First-principles data

Formula & System & Method & Reverse activation barrier from the separately adsorbed products [eV] \\
\hline
the reaction HCOOH* → HCO* + OH* on Ru(10-15) precovered with 1.2 dmbd per nm² & 1.69 nm² cell, dmbd: 2,3-dimethylbutadiene & RPBE//rev-vdW-DF2 & 1.23 \\